Simulation summary

[LDA] pyrite-type platinum diantimonide(0 0 1), 9.8-Å-thick slab: computed energy band gap = 0.00 eV [measured: bulk PtSb2 (Pa-3): band gap 0.1 eV (indirect, approximate, optical absorption)]
[LDA] antifluorite Mg2Sn (space group Fm-3m), neutral Mg vacancy, 24-atom cell, Mg-rich: E_form = 1.29 eV
[HSE06@PBE] InGaSe₂ (space group P6₃mc): computed energy band gap = 1.06 eV
[r2SCAN] HfZrNbN3 (space group I4mm): mean atomic volume = 11.5 Å³/atom
[GW (G0W0 from PBE)] Hf₂Ni₂SiGe (space group P-4m2): computed energy band gap = 1.16 eV
[PBE] TaN (space group P-62m), (10-10) surface, 15.1 Å film: density of electronic states g(E) within roughly 0.2 eV on either side of the Fermi level = 0.370 states/eV per atom
[LAK] BaPd2As2 (space group P4/mmm), K substituting for Ba, 25% K: density of electronic states g(E) within roughly 0.4 eV on either side of the Fermi level = 0.444 states/eV per atom
[MACE-MPA-0 (machine-learned potential)] BiSbSe₃, atomically thin sheet: formation energy = -0.35 eV/atom
[PBEsol] MgNiH2 (space group P4/mmm), Cd substituting for Mg, under +1% of biaxial strain in the (001) plane (on the ordered crystal's own axes), 1 in 8: cell parameter a = 3.285 angstrom, length of lattice vector c = 3.185 angstrom, mean distance between the dopant and its 8 nearest neighbours = 2.499 angstrom, per-atom volume change ΔV/V0 = 1.961 %
[PBEsol] InGa₄AlN₆ (space group P3): excess enthalpy over a mechanical mixture of P31m Ga₅AlN₆ and P31m In₅AlN₆ = 7.308 meV/atom, reciprocal of the direction-averaged inverse hole effective mass = 0.428 m0
[PBEsol] LaPt₂GeSi, (010) thin film, approximately 11 Å in thickness, {100}-oriented in the parent tetragonal frame, lutetium in place of the outermost lanthanum: computed energy band gap = 0.00 eV
[LDA] Mg3Cd, (111) film, about 8 Å thick, with Bi for the outermost Cd (remark: doubtful): density of electronic states g(E) within roughly 0.2 eV on either side of the Fermi level = 0.338 states/eV per atom